Cu(111) (clean surface), reaction Ru(EtCp)2 → Ru(EtCp)* + EtCp* (Ru(EtCp)2 = bis(ethylcyclopentadienyl)ruthenium) at a full inhibitor layer of benzenethiol (bound by PhSH → C6H5S* + ½ H2; 5.4 per nm²), less one molecule per cell,, 1.48 nm² periodic slab model by optB88-vdW//r2SCAN+rVV10 (remark: not checked against measurements; a surface atom is drawn up, over an unknown barrier; from a constrained structure, not a true saddle) → transition-state energy relative to the separated reactants 2.82 eV, E_a from the adsorbed state 3.57 eV, transition-state destabilization by the inhibitor (positive if raised), inhibited minus uninhibited surface at their respective best sites 3.05 eV
gas-phase reaction HfCl4 + Si(NH2)4 → Hf(NH2)Cl3 + SiCl(NH2)3, second reactant: a molecular model of an amino group; surface modeled: silicon nitride by ωB97X-D3(BJ) (remark: another of the model's groups binds in the highest saddle, which may lie too low) → activation entropy at 298 K and 1 bar relative to the separated reactants on the singlet surface -194.3 J/(mol K), zero-point energy correction to the activation enthalpy from separated reactants (singlet pathway) 15.6 kJ mol⁻¹
cleavage of hydrogen from surface-bound CH3CH2CH2CH2, with CH3CH2CH2CH and H both staying adsorbed, on Mo3Si(110) terminated by silicon by rev-vdW-DF2 (remark: not checked against measurements) → ΔE of reaction with adsorbates at infinite separation 0.75 eV
perovskite KNbO3, (001) film at 0% biaxial strain, space group R3m, pseudocubic axes a ≤ b, single domain at 0 K and fixed strain by LDA (remark: the same calculation in r2SCAN+rVV10 missed its lab check; the cell is polar, so this may be a frozen ferroelectric's response) → ⟨ε_s⟩ 78.9, static dielectric constant ε_s normal to the film plane 77.3, total (electronic + ionic) dielectric constant along a 79.8, b-axis static dielectric constant 79.8, static dielectric constant along c 77.3
titanium–rhodium neutral-atom pair in isolation, screened-to-unscreened ratio of the internuclear potential, for the lowest state found by scalar-relativistic r2SCAN (remark: not checked against measurements) → screening function at an interatomic distance of 0.25 Å 0.178, screening function at an interatomic distance of 0.3 Å 0.142, screening function at an interatomic distance of 0.35 Å 0.111, screening function at an interatomic distance of 0.4 Å 0.0883, screening function at an interatomic distance of 0.45 Å 0.0715, screening function at an interatomic distance of 0.5 Å 0.0585
interstitial H near the interface of amorphous SiO2 on amorphous InGaZnO4, 1.0 Å into the amorphous InGaZnO4 from interface 1, bonded to 1 O at charge +1, bonded to 2 Ga at charge -1 by HSE06 (remark: one site in one model; a metastable level; the glass itself may hold the carrier; this method missed its lab check; includes rebonding) → optical (vertical) transition level ε_opt(0→-1) with respect to the valence band maximum of amorphous InGaZnO4 3.48 eV, E_rel (q: 0 → -1, after the vertical transition) 1.80 eV, optical (vertical) transition level ε_opt(-1→0) with respect to the valence band maximum of amorphous InGaZnO4 0.14 eV, E_rel (q: -1 → 0, after the vertical transition) 1.54 eV, offset ΔQ of the potential energy minima in the configuration coordinate diagram, 0/-1 10.0 amu^½ Å
the gas-phase reaction Te(NiPr2)2 → Te(NHiPr)(NiPr2) + propene by r2SCAN-D4//PBE0-D3(BJ) (remark: not checked against measurements) → one-step enthalpic barrier at 298 K 236.6 kJ mol⁻¹
OH-terminated amorphous SiO2 (4.1 OH nm⁻²), W(CO)6 adsorbed, 1.45 nm² periodic slab model by r2SCAN+rVV10 (remark: one patch of a glass that a learned potential made; the slab has a lower form) → adsorption-induced dipole moment per cell, positive if its positive end points away from the surface -0.08 e Å, ΔZPE for adsorption 0.04 eV, molar entropy of adsorption (harmonic) at 250 °C and 1 bar -188 J/(mol K)
oxygen vacancy near the a-Al2O3/a-InGaZnO4 interface, at a depth of 0.4 Å in amorphous Al2O3 from interface 2 by TASK (remark: one site in one model; shallow levels aren't counted; includes a wider rearrangement of the stack; a lower structure may be missing) → charge state stable throughout the band gap of amorphous InGaZnO4 2 e
gaseous Ca(allyl), name: (allyl)calcium by ωB97X-D3(BJ) → zero point energy (ZPE) 1.864 eV
gas-phase reaction WH5 → WH4 + H by PBE0-D3(BJ) → d_reactant(W-H), leaving ligand 1.717 angstrom, total Wiberg-Mayer bond order to the leaving ligand 0.95, relaxed force constant of the breaking bond 227 N/m, sum of Bader atomic charges over the leaving ligand in the reactant -0.42 e, electronic bond dissociation energy without fragment relaxation 311 kJ mol⁻¹
the gas-phase ion-pair formation e⁻ + VO(OH)2 → VO(OH)⁺ + OH⁻ + e⁻ by PBE0-D3(BJ)//ωB97X-D3(BJ) (remark: not checked against measurements) → 0 K thermochemical threshold energy 11.13 eV
amorphous Ga-Zn-O with Ga:Zn = 5:1, O atom (bonded to 2 Ga and 1 Zn; 3.52 Å from the defect) at interstitial H (charge -1; as a hydroxyl; nearest metals Ga at 2.3 Å, Zn at 2.4 Å, Ga at 2.5 Å, Ga at 2.6 Å and Ga at 2.7 Å) by r2SCAN (remark: not checked against measurements; a learned potential made the glass; metals trap two of the electrons, and in HSE06 such forms are almost never as stable as charge +1; includes a lasting rearrangement of the glass; without the cell's charged background, about 0.2 eV higher per unit of positive charge; with the core hole its sign may differ) → initial-state oxygen 1s core-electron binding energy minus its mean value in the film without defects 0.01 eV, initial-state chemical shift of the O 1s XPS binding energy from the same atom's defect-free value -0.17 eV
amorphous InGaZnO4 (cooled at 270 K/ps), O atom (bonded to 1 In, 2 Ga and 1 Zn; 3.75 Å from the defect) at interstitial H (charge -1; as a hydroxyl; nearest metals Ga at 2.2 Å, In at 2.6 Å, In at 2.6 Å, Zn at 2.9 Å and In at 3.4 Å) by r2SCAN (remark: such values missed their lab check; a learned potential made the glass; it may ionize in a larger cell; metals trap two of the electrons, and in HSE06 such forms are almost never as stable as charge +1) → C_Q(¹⁷O) -1.75 MHz, electric-field-gradient (EFG) asymmetry η 0.09
amorphous SiO2 between TiN(001) electrodes with 1.7 more O per nm², Si atom (bonded to 4 O at 1.60 to 1.63 Å; 4.6 Å into the amorphous SiO2 from the electrode's outer plane) in a stack by r2SCAN ΔSCF (remark: atoms' shifts narrowly missed their lab check; one small model of the interface; the shift's zero is unsure by a few tenths of an eV; the frozen core made Si's shifts 12% too large in test molecules) → Si 2p peak shift toward higher binding energy from the average position in a-SiO2 at 3 to 5.5 Å from the metal surface 0.16 eV
ordered Hf0.5Zr0.5O2 (P-1), substitutional F on the O site, ordered alloy, 2i site coordinated by 1 Hf, 2 Zr and 1 O, mean distance 2.20 Å by HSE06 (remark: the host's gap may be too narrow; this method missed its lab check) → ε(1+/0) − E_v 5.22 eV, E_c − ε(1+/0) 0.23 eV